Calculated properties

1. magnesium aluminate spinel, Li_Mg defect, with the pure elements as reservoirs: r2SCAN with HSE06 band edges (remark: not checked against measurements) energy of defect formation with the Fermi level at the gap centre 1.91 eV, favoured charge state with the Fermi energy at the middle of the band gap -1 e
2. polar orthorhombic (Pca21) Hf₀.₅Zr₀.₅O₂ with Sr on 3.12% of the cation sites and compensating vacancies on 1.56% of the O sites, (111) film at 0% biaxial strain, one quasi-random Zr16Hf15SrO63 cell: r2SCAN+rVV10 effective coordination number of O 3.4, mean bond length of oxygen atoms 2.137 Å
3. niobium trialuminide (NbAl₃) (space group I4/mmm, no. 139), (110) face, outer planes as cut: Al2/AlNb/Al2/AlNb at depths of 0.0/1.4/2.7/4.1 Å, axes: 3.8 × 3.8 × 8.6 Å: rev-vdW-DF2 (remark: not checked against measurements) surface energy per unit area (at mid-range chemical potentials) 1.51 J m⁻², surface energy per unit area (Al-poor limit) 1.68 J m⁻², surface energy per unit area (Al-rich limit) 1.34 J m⁻²
4. CNH adsorbed on Al/Ni-terminated NiAl(110): rev-vdW-DF2 net Bader charge of the adsorbate -1.49 e, ΔΦ (after minus before adsorption) at one adsorbate per 0.94 nm² -0.44 eV, largest harmonic frequency of the adsorbed species 3352 cm-1
5. Ir/Ir(100), single adatom: transition-state theory on PBEsol with r2SCAN+rVV10's prefactor (remark: the same calculation in r2SCAN+rVV10 missed its lab check on barriers) per-path rate constant for hopping in the lowest-barrier direction at 25 °C 3.6e-09 s⁻¹, per-path rate constant for hopping in the lowest-barrier direction at 100 °C 5.3e-05 s⁻¹, per-path rate constant for hopping in the lowest-barrier direction at 250 °C 3.0 s⁻¹, per-path rate constant for hopping in the lowest-barrier direction at 400 °C 1300 s⁻¹
6. rhombohedral BiAlO₃: DFT-PBEsol (remark: not checked against measurements; the cell is polar, so this may be a frozen ferroelectric's response) total (electronic + ionic) dielectric constant (at 0 K) 53.8
7. amorphous InGaZnO₄ quenched at 3 K/ps, O atom (neighbours Ga at 1.88 Å (which has 4 O), In at 2.19 Å (7 O), In at 2.19 Å (6 O); 3.26 Å from the defect) at an O vacancy holding one H (charge +1; as H on metal; the missing O was bonded to 2 Ga and 1 Zn; nearest metals Ga at 1.7 Å, Zn at 1.8 Å, Ga at 2.1 Å, Zn at 3.6 Å and In at 3.6 Å): r2SCAN ΔSCF (remark: not checked against measurements; a learned potential made the glass; includes a lasting rearrangement of the glass; without the cell's charged background, about 0.2 eV higher per unit of positive charge) O 1s core-level binding energy shift relative to the O average in the defect-free film -0.52 eV
8. aluminum nitride (AlN) (space group P6₃mc, no. 186), ordered alloy with Ga substituting for 1 of 4 Al atoms, wurtzite structure, neutral Al3GaN4 cell of symmetry P3m1, Ga fills whole (0001) planes, in shear on (10-10) along [-12-10], other stresses relaxed: DFT-r2SCAN (remark: not checked against measurements; earlier instabilities weren't tested) theoretical shear strength at the first true-stress peak 20.3 GPa, critical engineering shear strain at the stress peak 24.5 %, relative change in theoretical shear strength compared with the undoped material 2.1 %
9. pristine W(110), tetrakis(ethylmethylamido)hafnium adsorbed on a full inhibitor layer of butanal (bound by butanal → C4H7O* + ½ H2; 4.0 per nm²), 1.48 nm² cell, gas at 10 Pa: transition-state theory on r2SCAN+rVV10 (remark: not checked against measurements; with estimated vibrations) log10 θ_mol,eq (fractional, non-reactive) at 250 °C -10.3
10. Ru₂Al₃ (space group I4/mmm, no. 139), O atoms dispersed at random in the lattice interstices, 12.0 per 100 lattice sites: DFT-PBEsol (remark: a cell changed shape, which a film might not allow) typical spacing from one oxygen atom to the closest other oxygen atom 2.55 Å, typical separation of O from its nearest Ru neighbour 2.22 Å, typical separation of O from its nearest Al neighbour 1.81 Å, typical spacing from one ruthenium atom to the closest other ruthenium atom 2.96 Å, typical separation of Ru from its nearest Al neighbour 2.48 Å, typical spacing from one aluminum atom to the closest other aluminum atom 2.82 Å
11. *MoCl₅ + *Al → *MoCl₄ + *AlCl on Mo(321): harmonic transition-state theory on r2SCAN+rVV10//rev-vdW-DF2 (remark: the same calculation in rev-vdW-DF2 missed its lab check on barriers; the barrier may be far too high, as the path may not begin at the reactant's lowest pose) log10 of the forward rate constant in site⁻¹ s⁻¹ at 200 °C and unit coverages 2.5, log10 of the forward rate constant in site⁻¹ s⁻¹ at 300 °C and unit coverages 4.3, log10 of the forward rate constant in site⁻¹ s⁻¹ at 400 °C and unit coverages 5.6, log₁₀(k_−1/s⁻¹), reverse step, per site with θ = 1 for each reacting adsorbate, T = 300 °C -3.2
12. a 2-atom Ni cluster on monolayer WSe2, lowest form found, unreacted with the surface: rev-vdW-DF2 (remark: the same calculation in r2SCAN+rVV10 missed its lab check; an atom lies within the surface; the program warned about an electronic state; the flat form isn't level) energy released per atom on forming the adsorbed cluster from free gas-phase atoms (positive if exothermic) 2.79 eV
13. Nb(110) with 0.8 Br per nm² on its terrace, etch step *NbBr3 + *Br → NbBr4(g) (the Nb is an adatom, and takes Br from the terrace), 1.23 nm² cell: r2SCAN+rVV10 (remark: not checked against measurements; the open-shell product is less sure) reaction energy to the separated products 6.93 eV, energy of the desorbed gaseous product relative to its adsorbed state 6.65 eV, product desorption energy from the most stable adsorption geometry found 6.73 eV
14. adsorbate-free α-Al₂O₃(0001), reaction AlCl3* + pyridine(g) → AlCl3(py)* (py = pyridine) at a top Al atom (originally bonded to 3 O), 1.37 nm² cell: rev-vdW-DF2//r2SCAN+rVV10 (remark: not checked against measurements; a state may be metastable) reaction energy of ligand uptake 1.35 eV
15. bare Cu(111) surface, Cl atom (in Cl5Si2; bonded to Si, and to Cu of the surface) of reacted Si2Cl6 (split into Cl5Si2 (on Cu) and Cl (on Cu)), coverage 1.14 per nm²: RPBE ΔSCF on r2SCAN+rVV10 geometries (remark: its lab check passed, but had no case like this; other products may be lower) binding energy Eb of the chlorine 2p3/2 level with respect to the Fermi energy after calibration to one experimental line 199.64 eV
16. a-In-Ga-O (cation ratio In:Ga = 3:1), O atom (bonded to 3 In; 3.41 Å from the defect) at interstitial H (charge -1; as a hydroxyl; nearest metals In at 2.5 Å, In at 2.7 Å, In at 2.7 Å, In at 2.7 Å and In at 2.8 Å): LAK on r2SCAN geometries (remark: such values missed their lab check; a learned potential made the glass; it may ionize in a larger cell; metals trap two of the electrons, and in HSE06 such forms are almost never as stable as charge +1) ¹⁷O NMR quadrupolar coupling parameter C_Q 6.10 MHz
17. SrTiO₃ perovskite, (110) film at +0.5% biaxial strain, space group P1, pseudocubic axes a ≤ b, single domain at 0 K and fixed strain: r2SCAN+rVV10 with PBEsol's Born charges and ε∞ (remark: this method missed its lab check; a very soft mode makes the permittivity uncertain normal to the film; functionals disagree over twofold along one direction; functionals disagree on how polar it is; the cell is polar, so this may be a frozen ferroelectric's response; its symmetry isn't settled; omits the quantum motion that keeps real SrTiO3 non-polar) minimum eigenvalue of the total (electronic + ionic) dielectric tensor 136, intermediate principal component of the diagonalized static dielectric tensor 570, highest principal value of the static permittivity tensor 740
18. 4H-silicon carbide, Be_C defect, in its lowest form at each charge: DFT-HSE06 (remark: the same atoms are lower as another defect; not checked against measurements) CTL (-1/-2) referenced to the valence band edge, cell volume changed hydrostatically by -1.5% 2.321 eV, CTL (-1/-2) referenced to the valence band edge, cell volume changed hydrostatically by +1.5% 2.275 eV, ε(-1/-2) − E_VBM at -2% biaxial (001) strain 2.388 eV, ε(-1/-2) − E_VBM for the lowest-energy orientation under [100] uniaxial stress at -1% strain 2.331 eV, ε(-1/-2) − E_VBM for the lowest-energy orientation under [100] uniaxial stress at +1% strain 2.283 eV
19. gas-phase oxidative addition Rh(C2H4)(acac) + CH3CH2I → Rh(C2H4)(C2H5)(acac)I, acac: acetylacetonate: transition-state theory with Eckart tunneling on ωB97M-V//ωB97X-D3(BJ) (remark: this method missed its lab check on rates; overstated, as the saddle lies below the reactants; may be far slower at low pressure; backside and radical paths weren't searched) log10 of the reaction efficiency k/k_coll at 100 °C in the high-pressure limit -3.9, log10 of the reaction efficiency k/k_coll at 200 °C in the high-pressure limit -4.4, log10 of the reaction efficiency k/k_coll at 300 °C in the high-pressure limit -4.7, log10 of the reaction efficiency k/k_coll at 400 °C in the high-pressure limit -4.9
20. quartz (silica) (space group P3₂21, no. 154), P_O defect, net spin 1 μB at charge 0 and 0 μB at charge -1: HSE06 + one-dimensional multiphonon theory (remark: depends on where the coupling is taken; such values missed their lab check badly, and real capture can be far faster) electron capture cross section by direct multiphonon emission at room temperature for the defect in charge state 0 9.6e-22 cm², electron capture cross section by direct multiphonon emission at 150 K for the defect in charge state 0 4.3e-22 cm², electron capture cross section by direct multiphonon emission at 450 K for the defect in charge state 0 3.4e-21 cm², electron trapping coefficient at room temperature via direct multiphonon emission, trap charge state 0 prior to capture 1.6e-14 cm³/s, local Arrhenius activation energy of the electron-capture cross-section σn at about 300 K, trap charge 0 before capture 0.06 eV
21. amorphous Ta₅₀N₃₂O₁₈ with one Ta atom replaced by Ru, mean over sites: RPBE on r2SCAN geometries (remark: not checked against measurements; a learned potential made the glass) E_sub with μ_Ru and μ_Ta set to the bulk elements 0.96 eV
22. the product complex of the gas-phase silylation Ru(Me-amd)2(CO)2 + SiH4 → Ru(Me-amd)(SiH3)(CO)2 + HMe-amd, singlet; HMe-amd: N,N'-dimethylacetamidine, Me-amd: N,N'-dimethylacetamidinate: r2SCAN-D4//ωB97X-D3(BJ) (remark: not checked against measurements) H_rel (298 K, separated reactants as zero) -91.7 kJ mol⁻¹
23. H-terminated GaP(001)-(2×2), reaction SiH4(g) + H* → SiH3* + H2(g) (exchange with a surface group; the molecule's H atom bonds to the surface group's H atom, and the rest of the molecule stays on the surface) at a surface P atom, one H on each dimer, 1.18 nm² cell: r2SCAN+rVV10 difference in zero-point energy between the transition state and the adsorbed state -0.07 eV, change in the transition-state energy on including ZPE, versus separated reactants -0.03 eV, change in the pre-reaction adsorption energy on including ZPE 0.04 eV, difference in zero-point energy between the separated products and the separated reactants (products minus reactants) -0.12 eV
24. a-In-Zn-O (cation ratio In:Zn = 5:1), In atom (neighbours O at 2.08, 2.13, 2.15, 2.18 and 2.21 Å; H at 1.89 Å; nearest metal Zn at 3.13 Å; 1.89 Å from the defect) at an O vacancy holding one H (charge +1; as H on metal; the missing O was bonded to 4 In; nearest metals In at 2.2 Å, In at 2.3 Å, In at 2.5 Å, In at 2.7 Å and Zn at 2.9 Å): DFT-r2SCAN (remark: such values missed their lab check, which had only other elements; a learned potential made the glass) ¹¹⁵In NMR quadrupolar coupling parameter C_Q 145 MHz, ηQ 0.63
25. N occupying the oxygen site in a-Ga₂O₃, at an O site originally bonded to Ga at 1.83 Å, Ga at 1.93 Å, Ga at 1.95 Å: HISS (remark: a learned potential made the glass; not checked against measurements, and a related check on crystals missed; one site in one model) reaction energy for filling the oxygen vacancy with ½N₂ (charge state 0 → -1, Fermi level at the CBM, negative if favorable) -1.96 eV, reaction energy for filling the oxygen vacancy with ½N₂ (charge state +2 → -1, Fermi level at the CBM, negative if favorable) -4.07 eV
26. gas-phase ion-pair formation e⁻ + Zr(NMe2)(OH) → Zr(NMe2)⁺ (rearranged) + OH⁻ + e⁻: B2GP-PLYP-D3(BJ)//ωB97X-D3(BJ) (remark: not checked against measurements; a ground state's spin is unsure) thermodynamic energy threshold E_thr at 0 K 9.36 eV
27. 180° domain boundary on (11-20) in wurtzite BeO, the armchair inversion boundary, at +4% biaxial strain across the polar axis: r2SCAN+rVV10 (remark: this method missed its lab check) expansion across the domain wall 3 pm
28. rutile titanium dioxide (space group P4₂/mnm, no. 136), Hf_Ti defect, charge 0: DFT-r2SCAN (remark: such values missed their lab check) average change in oxygen 1s binding energy from its perfect-crystal value for 2 atoms 2.0 Å from the defect center (initial-state approximation) -0.10 eV, average change in oxygen 1s binding energy from its perfect-crystal value for 4 atoms 2.1 Å from the defect center (initial-state approximation) -0.15 eV, average change in oxygen 1s binding energy from its perfect-crystal value for 4 atoms 3.5 Å from the defect center (initial-state approximation) -0.03 eV, average change in oxygen 1s binding energy from its perfect-crystal value for 3 atoms 3.6 Å from the defect center (initial-state approximation) -0.05 eV
29. gaseous Te(OH)(OiPr), name: hydroxo(isopropoxo)tellurium: ωB97M-V without VV10//ωB97X-D3(BJ) (remark: not checked against measurements) static isotropic electronic polarizability α_iso 13.0 Å3
30. acid-hydrolytic rupture of the Si–N linkage of Si(NHSiH₃)₃-NH₂ (a molecular model of silicon nitride) by H₃O⁺ in aqueous media, 3 further explicit waters, etchant at 1 mol/L, associative path: PBE0-D3(BJ)/SMD//B3LYP-D4 (remark: this method missed its lab check; ωB97M-V's Si-N barriers are far below those from measured etch rates) Gibbs free energy barrier at 25 °C (largest rise from the reactants or any preceding minimum) 37.4 kJ mol⁻¹, log10(k_Eyring/s⁻¹) per bond at 25 °C with 1 mol/L etchant 6.2
31. substitutional Ag impurity at a lattice site 4.3 Å beneath the (111) surface of Rh: BEEF-vdW on rescaled rev-vdW-DF2 geometries (remark: the same calculation in rev-vdW-DF2 missed its lab check on pure metals) substitution energy of Ag for Rh relative to bulk Ag and bulk Rh 1.20 eV
32. orthorhombic antimony selenide (space group Pnma, no. 62), Si_Sb defect, on the 4c site with 5 Se neighbours at a mean 2.84 Å, with the pure elements as reservoirs: rev-vdW-DF2 with HSE06 band edges (remark: a lower state may be missing; not checked against measurements) energy of defect formation with the Fermi level at the gap centre 0.47 eV, favoured charge state with the Fermi energy at the middle of the band gap 1 e